Computed values

| Crystal | System | Method | Remark | Nb-Cl separation at the saddle point for the dissociating bond [angstrom] | Transition-state imaginary-mode wavenumber with immobile slab atoms, sign dropped [cm^-1] | net QTAIM charge on the adsorbate in the transition state [e] | ΔE_ZPE‡ for the forward reaction [eV] |
|---|---|---|---|---|---|---|---|
| Nb(CH3)3Cl–Cl bond-breaking step Nb(CH3)3Cl2* → Nb(CH3)3Cl* + Cl* on Si-terminated NbSi2(10-12) with 3.3 N(CH3)2 nm⁻² preadsorbed | 1.53 nm² cell | rev-vdW-DF2 | the surface itself rearranges; the search may have missed a lower arrangement of the layer | 3.29 | 73 | -0.82 | -0.06 |